compound & space group & case & theory & remark & electron effective mass [mₑ] & experimental value \\
\hline
Pb$_{3}$GeSSe$_{2}$Te & - & freestanding sheet & PBEsol & doubtful & 0.14 & - \\
Ge$_{2}$Si & P3m1 & - & PBEsol & - & 0.27 & - \\
GaIn$_{2}$AlN$_{4}$ & Cm & shear strain of +1.5% between the [010] and [100] directions & PBE & - & 0.10 & - \\
zinc-blende ZnS & F-43m & +2.4% biaxial strain in the (001) plane & r²SCAN & - & 0.18 & unstrained ZnS (zincblende, F-43m): electron mass = 0.3 m_e (298 K) \\